Calculated properties

According to Boltzmann equation in r2SCAN, with P's mass set to 50.9, Zn2PN3 in Cmc21 (temperature: 300, mass of: P, mass: 50.9) has a relative coherence contribution to the lattice thermal conductivity at 300 K (BTE, r2SCAN, one element's mass changed) of 0.63 %, a r2SCAN BTE 4ph share of heat-carrying phonon scattering at T = 300 K with mass substitution on one element of 4.7 %, a mean free path above which phonons carry half of the heat at 300 K (Boltzmann transport equation, r²SCAN, altered mass for one element) of 296.1 nm, a κph,a (300 K, r2SCAN BTE, modified mass for one atomic species) of 29.76 W/(m·K), a κL along b at 300 K (r2SCAN, phonon BTE, modified mass for one element) of 27.63 W/(m·K) and a phonon thermal conductivity in the c direction at 300 K from the BTE with r2SCAN force constants and one element assigned a different mass of 33.05 W/(m·K).
At the Boltzmann equation in r2SCAN+rVV10, with As's mass set to 121.8 level, ZnAlAsTe in R3m (temperature: 300, mass of: As, mass: 121.8) shows a relative coherence contribution to the lattice thermal conductivity at 300 K (BTE, r2SCAN, one element's mass changed) of 0.24 %, a r2SCAN BTE 4ph share of heat-carrying phonon scattering at T = 300 K with mass substitution on one element of 14.6 %, a mean free path above which phonons carry half of the heat at 300 K (Boltzmann transport equation, r²SCAN, altered mass for one element) of 107.6 nm, a κph,a (300 K, r2SCAN BTE, modified mass for one atomic species) of 25.06 W/(m·K), a κL along b at 300 K (r2SCAN, phonon BTE, modified mass for one element) of 25.06 W/(m·K) and a phonon thermal conductivity in the c direction at 300 K from the BTE with r2SCAN force constants and one element assigned a different mass of 19.59 W/(m·K).
At the Boltzmann equation in r2SCAN+rVV10, with Cd's mass set to 24.3 level, ordered Cd0.5Zn0.5Te in I-42d (temperature: 300, mass of: Cd, mass: 24.3) shows a relative coherence contribution to the lattice thermal conductivity at 300 K (BTE, r2SCAN, one element's mass changed) of 1.61 %, a r2SCAN BTE 4ph share of heat-carrying phonon scattering at T = 300 K with mass substitution on one element of 26.4 %, a mean free path above which phonons carry half of the heat at 300 K (Boltzmann transport equation, r²SCAN, altered mass for one element) of 336.7 nm, a κph,a (300 K, r2SCAN BTE, modified mass for one atomic species) of 10.23 W/(m·K), a κL along b at 300 K (r2SCAN, phonon BTE, modified mass for one element) of 10.23 W/(m·K) and a phonon thermal conductivity in the c direction at 300 K from the BTE with r2SCAN force constants and one element assigned a different mass of 10.25 W/(m·K).
According to Boltzmann equation in r2SCAN, with Ag's mass set to 63.5, AgZn2GaSe4 in I-42m (temperature: 300, mass of: Ag, mass: 63.5) has a relative coherence contribution to the lattice thermal conductivity at 300 K (BTE, r2SCAN, one element's mass changed) of 3.61 %, a r2SCAN BTE 4ph share of heat-carrying phonon scattering at T = 300 K with mass substitution on one element of 21.6 %, a mean free path above which phonons carry half of the heat at 300 K (Boltzmann transport equation, r²SCAN, altered mass for one element) of 70.6 nm, a κph,a (300 K, r2SCAN BTE, modified mass for one atomic species) of 4.03 W/(m·K), a κL along b at 300 K (r2SCAN, phonon BTE, modified mass for one element) of 4.03 W/(m·K) and a phonon thermal conductivity in the c direction at 300 K from the BTE with r2SCAN force constants and one element assigned a different mass of 3.82 W/(m·K).
According to Boltzmann equation in r2SCAN+rVV10, with Cu's mass set to 107.9, Cu2BeSiTe4 in I-4 (temperature: 300, mass of: Cu, mass: 107.9) has a relative coherence contribution to the lattice thermal conductivity at 300 K (BTE, r2SCAN, one element's mass changed) of 0.77 %, a r2SCAN BTE 4ph share of heat-carrying phonon scattering at T = 300 K with mass substitution on one element of 11.8 %, a mean free path above which phonons carry half of the heat at 300 K (Boltzmann transport equation, r²SCAN, altered mass for one element) of 169.3 nm, a κph,a (300 K, r2SCAN BTE, modified mass for one atomic species) of 7.65 W/(m·K), a κL along b at 300 K (r2SCAN, phonon BTE, modified mass for one element) of 7.65 W/(m·K) and a phonon thermal conductivity in the c direction at 300 K from the BTE with r2SCAN force constants and one element assigned a different mass of 7.41 W/(m·K).
At the Boltzmann equation in r2SCAN+rVV10, with Be's mass set to 65.4 level, Zn3BeTe4 in I-42m (temperature: 300, mass of: Be, mass: 65.4) shows a relative coherence contribution to the lattice thermal conductivity at 300 K (BTE, r2SCAN, one element's mass changed) of 0.83 %, a r2SCAN BTE 4ph share of heat-carrying phonon scattering at T = 300 K with mass substitution on one element of 14.9 %, a mean free path above which phonons carry half of the heat at 300 K (Boltzmann transport equation, r²SCAN, altered mass for one element) of 265.4 nm, a κph,a (300 K, r2SCAN BTE, modified mass for one atomic species) of 16.06 W/(m·K), a κL along b at 300 K (r2SCAN, phonon BTE, modified mass for one element) of 16.06 W/(m·K) and a phonon thermal conductivity in the c direction at 300 K from the BTE with r2SCAN force constants and one element assigned a different mass of 15.15 W/(m·K).
At the Boltzmann equation in r2SCAN, with Lu's mass set to 69.7 level, LuGaO3 in P63cm (temperature: 300, mass of: Lu, mass: 69.7) shows a relative coherence contribution to the lattice thermal conductivity at 300 K (BTE, r2SCAN, one element's mass changed) of 5.04 %, a r2SCAN BTE 4ph share of heat-carrying phonon scattering at T = 300 K with mass substitution on one element of 2.8 %, a mean free path above which phonons carry half of the heat at 300 K (Boltzmann transport equation, r²SCAN, altered mass for one element) of 122.4 nm, a κph,a (300 K, r2SCAN BTE, modified mass for one atomic species) of 14.04 W/(m·K), a κL along b at 300 K (r2SCAN, phonon BTE, modified mass for one element) of 14.04 W/(m·K) and a phonon thermal conductivity in the c direction at 300 K from the BTE with r2SCAN force constants and one element assigned a different mass of 19.16 W/(m·K).
According to Boltzmann equation in r2SCAN, with Zn's mass set to 112.4, Mg2ZnS3 in Cmc21 (temperature: 300, grain: 20, mass of: Zn, mass: 112.4) has a relative coherence contribution to the lattice thermal conductivity at 300 K (BTE, r2SCAN, one element's mass changed) of 1.35 %, a r2SCAN BTE 4ph share of heat-carrying phonon scattering at T = 300 K with mass substitution on one element of 7.8 %, a mean free path above which phonons carry half of the heat at 300 K (Boltzmann transport equation, r²SCAN, altered mass for one element) of 224.0 nm, a κph,a (300 K, r2SCAN BTE, modified mass for one atomic species) of 10.07 W/(m·K), a κL along b at 300 K (r2SCAN, phonon BTE, modified mass for one element) of 10.32 W/(m·K) and a phonon thermal conductivity in the c direction at 300 K from the BTE with r2SCAN force constants and one element assigned a different mass of 12.77 W/(m·K).
At the Boltzmann equation in r2SCAN+rVV10, with Se's mass set to 127.6 level, Ga4SnSb2Se in I-42m (temperature: 300, mass of: Se, mass: 127.6) shows a relative coherence contribution to the lattice thermal conductivity at 300 K (BTE, r2SCAN, one element's mass changed) of 1.03 %, a r2SCAN BTE 4ph share of heat-carrying phonon scattering at T = 300 K with mass substitution on one element of 12.7 %, a mean free path above which phonons carry half of the heat at 300 K (Boltzmann transport equation, r²SCAN, altered mass for one element) of 233.1 nm, a κph,a (300 K, r2SCAN BTE, modified mass for one atomic species) of 12.65 W/(m·K), a κL along b at 300 K (r2SCAN, phonon BTE, modified mass for one element) of 12.65 W/(m·K) and a phonon thermal conductivity in the c direction at 300 K from the BTE with r2SCAN force constants and one element assigned a different mass of 11.14 W/(m·K).
According to Boltzmann equation in r2SCAN, with La's mass set to 300, La2ReO5 in I4/m (temperature: 300, mass of: La, mass: 300.0) has a relative coherence contribution to the lattice thermal conductivity at 300 K (BTE, r2SCAN, one element's mass changed) of 5.92 %, a r2SCAN BTE 4ph share of heat-carrying phonon scattering at T = 300 K with mass substitution on one element of 5.2 %, a mean free path above which phonons carry half of the heat at 300 K (Boltzmann transport equation, r²SCAN, altered mass for one element) of 105.7 nm, a κph,a (300 K, r2SCAN BTE, modified mass for one atomic species) of 5.95 W/(m·K), a κL along b at 300 K (r2SCAN, phonon BTE, modified mass for one element) of 5.95 W/(m·K) and a phonon thermal conductivity in the c direction at 300 K from the BTE with r2SCAN force constants and one element assigned a different mass of 5.74 W/(m·K).
According to Boltzmann equation in r2SCAN, with In's mass set to 200, ZnInAsSe in Pmn21 (temperature: 300, mass of: In, mass: 200.0) has a relative coherence contribution to the lattice thermal conductivity at 300 K (BTE, r2SCAN, one element's mass changed) of 0.73 %, a r2SCAN BTE 4ph share of heat-carrying phonon scattering at T = 300 K with mass substitution on one element of 11.9 %, a mean free path above which phonons carry half of the heat at 300 K (Boltzmann transport equation, r²SCAN, altered mass for one element) of 188.4 nm, a κph,a (300 K, r2SCAN BTE, modified mass for one atomic species) of 8.64 W/(m·K), a κL along b at 300 K (r2SCAN, phonon BTE, modified mass for one element) of 7.13 W/(m·K) and a phonon thermal conductivity in the c direction at 300 K from the BTE with r2SCAN force constants and one element assigned a different mass of 7.19 W/(m·K).
At the Boltzmann equation in r2SCAN, with Se's mass set to 32.1 level, CdZnSe2 in P-4m2 (temperature: 300, grain: 20, mass of: Se, mass: 32.1) shows a relative coherence contribution to the lattice thermal conductivity at 300 K (BTE, r2SCAN, one element's mass changed) of 0.58 %, a r2SCAN BTE 4ph share of heat-carrying phonon scattering at T = 300 K with mass substitution on one element of 29.0 %, a mean free path above which phonons carry half of the heat at 300 K (Boltzmann transport equation, r²SCAN, altered mass for one element) of 144.4 nm, a κph,a (300 K, r2SCAN BTE, modified mass for one atomic species) of 11.01 W/(m·K), a κL along b at 300 K (r2SCAN, phonon BTE, modified mass for one element) of 11.01 W/(m·K) and a phonon thermal conductivity in the c direction at 300 K from the BTE with r2SCAN force constants and one element assigned a different mass of 9.88 W/(m·K).
At the Boltzmann equation in r2SCAN+rVV10, with Sr's mass set to 40.1 level, Sr5Sn2As6 in Pbam (temperature: 300, mass of: Sr, mass: 40.1) shows a relative coherence contribution to the lattice thermal conductivity at 300 K (BTE, r2SCAN, one element's mass changed) of 9.25 %, a r2SCAN BTE 4ph share of heat-carrying phonon scattering at T = 300 K with mass substitution on one element of 4.9 %, a mean free path above which phonons carry half of the heat at 300 K (Boltzmann transport equation, r²SCAN, altered mass for one element) of 20.9 nm, a κph,a (300 K, r2SCAN BTE, modified mass for one atomic species) of 1.53 W/(m·K), a κL along b at 300 K (r2SCAN, phonon BTE, modified mass for one element) of 1.48 W/(m·K) and a phonon thermal conductivity in the c direction at 300 K from the BTE with r2SCAN force constants and one element assigned a different mass of 3.41 W/(m·K).
According to Boltzmann equation in r2SCAN, with Mg's mass set to 97, MgHfO3 in R3c (temperature: 300, mass of: Mg, mass: 97.0) has a relative coherence contribution to the lattice thermal conductivity at 300 K (BTE, r2SCAN, one element's mass changed) of 2.89 %, a r2SCAN BTE 4ph share of heat-carrying phonon scattering at T = 300 K with mass substitution on one element of 4.7 %, a mean free path above which phonons carry half of the heat at 300 K (Boltzmann transport equation, r²SCAN, altered mass for one element) of 117.5 nm, a κph,a (300 K, r2SCAN BTE, modified mass for one atomic species) of 10.13 W/(m·K), a κL along b at 300 K (r2SCAN, phonon BTE, modified mass for one element) of 10.13 W/(m·K) and a phonon thermal conductivity in the c direction at 300 K from the BTE with r2SCAN force constants and one element assigned a different mass of 11.41 W/(m·K).
At the Boltzmann equation in r2SCAN+rVV10, with Sn's mass set to 72.6 level, chalcopyrite BeSnAs2 in I-42d (temperature: 300, mass of: Sn, mass: 72.6) shows a relative coherence contribution to the lattice thermal conductivity at 300 K (BTE, r2SCAN, one element's mass changed) of 0.48 %, a r2SCAN BTE 4ph share of heat-carrying phonon scattering at T = 300 K with mass substitution on one element of 6.8 %, a mean free path above which phonons carry half of the heat at 300 K (Boltzmann transport equation, r²SCAN, altered mass for one element) of 275.3 nm, a κph,a (300 K, r2SCAN BTE, modified mass for one atomic species) of 32.73 W/(m·K), a κL along b at 300 K (r2SCAN, phonon BTE, modified mass for one element) of 32.73 W/(m·K) and a phonon thermal conductivity in the c direction at 300 K from the BTE with r2SCAN force constants and one element assigned a different mass of 27.70 W/(m·K).
According to Boltzmann equation in r2SCAN, with As's mass set to 28, Mg2AsN3 in Cmc21 (temperature: 300, mass of: As, mass: 28.0) has a relative coherence contribution to the lattice thermal conductivity at 300 K (BTE, r2SCAN, one element's mass changed) of 0.71 %, a r2SCAN BTE 4ph share of heat-carrying phonon scattering at T = 300 K with mass substitution on one element of 2.7 %, a mean free path above which phonons carry half of the heat at 300 K (Boltzmann transport equation, r²SCAN, altered mass for one element) of 128.3 nm, a κph,a (300 K, r2SCAN BTE, modified mass for one atomic species) of 40.54 W/(m·K), a κL along b at 300 K (r2SCAN, phonon BTE, modified mass for one element) of 45.69 W/(m·K) and a phonon thermal conductivity in the c direction at 300 K from the BTE with r2SCAN force constants and one element assigned a different mass of 52.83 W/(m·K).
At the Boltzmann equation in r2SCAN+rVV10, with Li's mass set to 107.9 level, Li2SnSeS2 in Cmc21 (temperature: 300, mass of: Li, mass: 107.9) shows a relative coherence contribution to the lattice thermal conductivity at 300 K (BTE, r2SCAN, one element's mass changed) of 5.00 %, a r2SCAN BTE 4ph share of heat-carrying phonon scattering at T = 300 K with mass substitution on one element of 15.0 %, a mean free path above which phonons carry half of the heat at 300 K (Boltzmann transport equation, r²SCAN, altered mass for one element) of 65.4 nm, a κph,a (300 K, r2SCAN BTE, modified mass for one atomic species) of 2.59 W/(m·K), a κL along b at 300 K (r2SCAN, phonon BTE, modified mass for one element) of 2.60 W/(m·K) and a phonon thermal conductivity in the c direction at 300 K from the BTE with r2SCAN force constants and one element assigned a different mass of 2.91 W/(m·K).
At the Boltzmann equation in r2SCAN+rVV10, with Ga's mass set to 114.8 level, Ga2SnTe in I-42d (temperature: 300, mass of: Ga, mass: 114.8) shows a relative coherence contribution to the lattice thermal conductivity at 300 K (BTE, r2SCAN, one element's mass changed) of 1.96 %, a r2SCAN BTE 4ph share of heat-carrying phonon scattering at T = 300 K with mass substitution on one element of 13.9 %, a mean free path above which phonons carry half of the heat at 300 K (Boltzmann transport equation, r²SCAN, altered mass for one element) of 106.3 nm, a κph,a (300 K, r2SCAN BTE, modified mass for one atomic species) of 7.22 W/(m·K), a κL along b at 300 K (r2SCAN, phonon BTE, modified mass for one element) of 7.22 W/(m·K) and a phonon thermal conductivity in the c direction at 300 K from the BTE with r2SCAN force constants and one element assigned a different mass of 6.16 W/(m·K).
At the Boltzmann equation in r2SCAN+rVV10, with Zn's mass set to 112.4 level, ordered Mg0.8Zn0.2Se in R3m (temperature: 300, grain: 20, mass of: Zn, mass: 112.4) shows a relative coherence contribution to the lattice thermal conductivity at 300 K (BTE, r2SCAN, one element's mass changed) of 1.06 %, a r2SCAN BTE 4ph share of heat-carrying phonon scattering at T = 300 K with mass substitution on one element of 15.1 %, a mean free path above which phonons carry half of the heat at 300 K (Boltzmann transport equation, r²SCAN, altered mass for one element) of 61.2 nm, a κph,a (300 K, r2SCAN BTE, modified mass for one atomic species) of 11.90 W/(m·K), a κL along b at 300 K (r2SCAN, phonon BTE, modified mass for one element) of 11.90 W/(m·K) and a phonon thermal conductivity in the c direction at 300 K from the BTE with r2SCAN force constants and one element assigned a different mass of 6.31 W/(m·K).
According to Boltzmann equation in r2SCAN+rVV10, with Au's mass set to 107.9, BeAu2SiTe4 in I-4 (temperature: 300, mass of: Au, mass: 107.9) has a relative coherence contribution to the lattice thermal conductivity at 300 K (BTE, r2SCAN, one element's mass changed) of 20.51 %, a r2SCAN BTE 4ph share of heat-carrying phonon scattering at T = 300 K with mass substitution on one element of 29.5 %, a mean free path above which phonons carry half of the heat at 300 K (Boltzmann transport equation, r²SCAN, altered mass for one element) of 11.7 nm, a κph,a (300 K, r2SCAN BTE, modified mass for one atomic species) of 0.62 W/(m·K), a κL along b at 300 K (r2SCAN, phonon BTE, modified mass for one element) of 0.62 W/(m·K) and a phonon thermal conductivity in the c direction at 300 K from the BTE with r2SCAN force constants and one element assigned a different mass of 0.45 W/(m·K).
According to Boltzmann equation in r2SCAN, with Ca's mass set to 87.6, Ca2Zr3O8 in C2/m (temperature: 300, mass of: Ca, mass: 87.6) has a relative coherence contribution to the lattice thermal conductivity at 300 K (BTE, r2SCAN, one element's mass changed) of 5.91 %, a r2SCAN BTE 4ph share of heat-carrying phonon scattering at T = 300 K with mass substitution on one element of 4.3 %, a mean free path above which phonons carry half of the heat at 300 K (Boltzmann transport equation, r²SCAN, altered mass for one element) of 49.0 nm, a κph,a (300 K, r2SCAN BTE, modified mass for one atomic species) of 4.94 W/(m·K), a κL along b at 300 K (r2SCAN, phonon BTE, modified mass for one element) of 6.16 W/(m·K) and a phonon thermal conductivity in the c direction at 300 K from the BTE with r2SCAN force constants and one element assigned a different mass of 6.80 W/(m·K).
According to Boltzmann equation in r2SCAN, with Sc's mass set to 114.8, Sc2In4O9 in P-3c1 (temperature: 300, mass of: Sc, mass: 114.8) has a relative coherence contribution to the lattice thermal conductivity at 300 K (BTE, r2SCAN, one element's mass changed) of 5.97 %, a r2SCAN BTE 4ph share of heat-carrying phonon scattering at T = 300 K with mass substitution on one element of 4.7 %, a mean free path above which phonons carry half of the heat at 300 K (Boltzmann transport equation, r²SCAN, altered mass for one element) of 101.4 nm, a κph,a (300 K, r2SCAN BTE, modified mass for one atomic species) of 12.88 W/(m·K), a κL along b at 300 K (r2SCAN, phonon BTE, modified mass for one element) of 12.88 W/(m·K) and a phonon thermal conductivity in the c direction at 300 K from the BTE with r2SCAN force constants and one element assigned a different mass of 13.37 W/(m·K).
At the Boltzmann equation in r2SCAN+rVV10, with Hg's mass set to 24.3 level, Mg3HgTe4 in I-42m (temperature: 300, mass of: Hg, mass: 24.3) shows a relative coherence contribution to the lattice thermal conductivity at 300 K (BTE, r2SCAN, one element's mass changed) of 2.35 %, a r2SCAN BTE 4ph share of heat-carrying phonon scattering at T = 300 K with mass substitution on one element of 27.3 %, a mean free path above which phonons carry half of the heat at 300 K (Boltzmann transport equation, r²SCAN, altered mass for one element) of 134.8 nm, a κph,a (300 K, r2SCAN BTE, modified mass for one atomic species) of 5.32 W/(m·K), a κL along b at 300 K (r2SCAN, phonon BTE, modified mass for one element) of 5.32 W/(m·K) and a phonon thermal conductivity in the c direction at 300 K from the BTE with r2SCAN force constants and one element assigned a different mass of 5.41 W/(m·K).
According to Boltzmann equation in r2SCAN, with Al's mass set to 114.8, La3AlO6 in Cmc21 (temperature: 300, mass of: Al, mass: 114.8) has a relative coherence contribution to the lattice thermal conductivity at 300 K (BTE, r2SCAN, one element's mass changed) of 12.95 %, a r2SCAN BTE 4ph share of heat-carrying phonon scattering at T = 300 K with mass substitution on one element of 6.9 %, a mean free path above which phonons carry half of the heat at 300 K (Boltzmann transport equation, r²SCAN, altered mass for one element) of 33.6 nm, a κph,a (300 K, r2SCAN BTE, modified mass for one atomic species) of 2.76 W/(m·K), a κL along b at 300 K (r2SCAN, phonon BTE, modified mass for one element) of 2.18 W/(m·K) and a phonon thermal conductivity in the c direction at 300 K from the BTE with r2SCAN force constants and one element assigned a different mass of 3.45 W/(m·K).